First-principles data

With B2GP-PLYP-D3(BJ)//ωB97X-D3(BJ), we obtain for the gas-phase dissociation ZnEt(NHtBu) → Zn(NHtBu) + C2H5 (remark: not checked against measurements) a BDE(0 K) of 2.93 eV.

Calculations on oxygen vacancy with incorporated nitrogen near the interface between amorphous HfO2 and the amorphous In2O3 beneath it (0.0 Å into the amorphous HfO2 from interface 1) with r2SCAN (remark: one site in one model; a metastable level in HSE06; includes a wider rearrangement of the stack; the same calculation in HSE06 missed its lab check) yield a thermodynamic transition level ε(+3/+2) relative to the valence band maximum of amorphous In2O3 of 0.99 eV and a thermodynamic transition level ε(+2/+1) relative to the valence band maximum of amorphous In2O3 of 1.04 eV.

With HISS, we obtain for interstitial O near the interface of amorphous SiO2 on amorphous InGaZnO4 (1.1 Å into the amorphous InGaZnO4 from interface 2, bonded to 3 In at charge +2, bonded to 1 Ga + 2 Zn at charge -2, Fermi level at the VBM of amorphous InGaZnO4, against O2 molecules) (remark: one site in one model; not converged with the cell's size; not checked against measurements) a ΔEf, charge state -2 of 5.59 eV.

With transition-state theory on HSE06-D3(BJ)//r²SCAN+rVV10, we obtain for the reaction O-H* + Hf(MeCp)2Me2 → O-Hf(MeCp)2Me* + CH4 (Hf(MeCp)2Me2 = dimethylbis(methylcyclopentadienyl)hafnium) at a full inhibitor layer of acetic acid (bound by AcOH + OH* → C2H3O2* + H2O; 3.4 per nm²), less one molecule per cell, on OH-terminated amorphous SiO2 (4.1 OH nm⁻²) (1.45 nm² cell, gas at 10 Pa) (remark: not checked against measurements; one patch of a glass that a learned potential made; the separated products may be too high; the slab has a lower form; with estimated vibrations) an Arrhenius-form activation energy for release of the gaseous product from the surface at 250 °C of 0.12 eV and a base-10 logarithm of the product desorption rate constant in s⁻¹ at 250 °C of 11.8.

With r²SCAN+rVV10, we obtain for the chlorine-terminated (100) surface of Si0.5Ge0.5 in the 2×1 reconstruction, each dimer atom singly capped, following adsorption of 3.3 oxygen atoms per square nanometer (1.23 nm² cell) (remark: a rebuilt layer, which a real surface needn't reach; one random arrangement of the alloy) a mean QTAIM (Bader) atomic charge in the starting surface, surface Si subsequently bonded to 1 added O of 0.16 e, an average Bader charge on surface Si atoms with 1 added O, after surface modification of 1.07 e, an avg. length of intact Si–Ge/Si–Si back bonds, before modification, surface Si binding 1 added O of 2.384 Å and an average length of intact back bonds to Ge and Si after modification, for surface Si bonded to 1 added O of 2.363 Å.

Calculations on the gas-phase dissociative electron attachment e⁻ + Ru(dmae)2 → Ru(dmae) + dmae⁻ (dmae: 2-dimethylaminoethoxo) with ωB97M-V//ωB97X-D3(BJ) (remark: not checked against measurements; a ground state's spin is unsure) yield a 0 K thermochemical threshold energy of 3.40 eV.

Calculations on Ir(cyclo[CCHCHCHCH])(CO)2 adsorbed on Ir(211) with rev-vdW-DF2 yield a shortest Ir_ads–Ir_surf distance of 2.70 Å, a smallest bond length between C of the adsorbate and Ir of the surface of 2.02 Å, a maximum Ir–C bond distance in the adsorbate of 2.16 Å, a maximum C–C bond distance in the adsorbate of 1.51 Å and a maximum C–O bond distance in the adsorbate of 1.18 Å.

With LAK on r²SCAN geometries, we obtain for an In atom (with a share of the trapped electrons; neighbours O at 2.19, 2.20, 2.23 and 2.25 Å; nearest metal In at 2.89 Å; 4.91 Å from the defect) at interstitial H (charge -1; as a hydroxyl; nearest metals Ga at 2.4 Å, Ga at 2.7 Å, In at 2.7 Å, Ga at 2.8 Å and Ga at 3.1 Å) in amorphous In-Ga-Zn-O (In:Ga:Zn = 2:1:1) (remark: such values missed their lab check, which had only other elements; a learned potential made the glass; the structure isn't a minimum in HSE06; it may ionize in a larger cell; metals trap two of the electrons, and in HSE06 such forms are almost never as stable as charge +1) a C_Q(¹¹⁵In) of -231 MHz and a quadrupolar asymmetry of 0.86.

Calculations on the reaction N2H4* → NH2NH* + H* on Mo(110) precovered with 8.9 Cl per nm² (1.12 nm² cell) with RPBE//rev-vdW-DF2 (remark: the barrier may be too high, as the path starts above the reactants' lowest state; the layer rearranges into a higher form than its reference, and a lower one may exist) yield a transition-state energy relative to the gas-phase reactant of 1.98 eV and a ΔΔE_TS (covered − clean, each vs. gas phase) of 2.20 eV.

With ωB97M(2)//PBE0-D3(BJ), we obtain for the gas-phase reaction InMe3(thf) → InMe3 + THF (thf: tetrahydrofuran) (remark: this method missed its lab check) a DH_298 (bond dissociation enthalpy) of 58.3 kJ mol⁻¹.

With a collision-limit estimate on ωB97M(2)//PBE0-D3(BJ), we obtain for the gas-phase reaction GeMe(NH2)3 → Ge(NH2)3 + Me (remark: not checked against measurements) a log10 k∞ (s⁻¹), upper bound, 200 °C of -18.5, a log10 k∞ (s⁻¹), upper bound, 300 °C of -12.1 and a log10 k∞ (s⁻¹), upper bound, 400 °C of -7.6.

Calculations on SiClF2 adsorbed on Si-terminated MnP-type RhSi(011) (axes b < a < c) with r²SCAN+rVV10//rev-vdW-DF2 (remark: the same calculation in rev-vdW-DF2 missed its lab check; some starts fell apart, so it may be short-lived) yield an E_form using HF, SiH4, HCl and H2 gases as references of -4.81 eV.